## Ge(100)-(2×1):H with one H per dimer atom versus amorphous SiO2 with 4.1 OH nm⁻², initial uptake of MoOCl4 with no inhibitor, precursor partial pressure 10 Pa
transition-state theory on rev-vdW-DF2//r2SCAN+rVV10 (no better than guessing on published processes) results
remark: this method missed its lab check on sticking probabilities; first steps on ideal surfaces, not a film's selectivity; one patch of a glass that a learned potential made; the slab has a lower form; this approach missed its lab check on selectivity; uptake on H-terminated Ge may be too low
log10 uptake selectivity (rate on H-terminated Ge over rate on SiO2) at 400 °C: -1.9
log10 uptake selectivity (rate on H-terminated Ge over rate on SiO2) at 550 °C: -1.3